| crystal | system | theory | remark | stable net charge for a Fermi energy anywhere between the band edges of the MoS2 monolayer [e] |
|---|---|---|---|---|
| S_O near the amorphous SiO2/MoS2 monolayer heterointerface | 3.2 Å from interface 2 in a-SiO2, coordinated by 2 Si | r2SCAN+rVV10 | one site in one model; shallow levels aren't counted | 0.00 |
| O vacancy near the interface of a-Al2O3 on ML MoS2 | 6.3 Å from interface 2 in a-Al2O3, coordinated by 3 Al | TASK | one site in one model; shallow levels aren't counted; includes a wider rearrangement of the stack; a lower structure may be missing | 2 |
| O dangling bond (backed by three Hf) with F in place of the O near the interface of amorphous HfO2 on monolayer MoS2 | within non-crystalline HfO2, 2.0 Å from interface no. 1 | HSE06+D3(BJ) | one site in one model; shallow levels aren't counted | 0.00 |